First-principles data

According to PET-OMat-S (machine-learned potential), the (010) surface of Mg2PdAu6 (space group C2/m) (3.9 Å film) has a surface energy of 1.03 J/m2.